compound	space group	case	theory	remark	computed band gap [eV]
HfIn2F8	C2/m	-	GGA-PBEsol	doubtful	3.31
Sr2Cu2Al	R-3m	-1.2% biaxial strain in the (0001) plane	HSE06 hybrid DFT	-	0.00
C10H12O8	P-1	at 4 GPa	DFT-LDA	-	2.86
Zr2CoNiSi2	C2/m	+1.5% uniaxial strain along [100], other dimensions held	HSE12s	-	0.00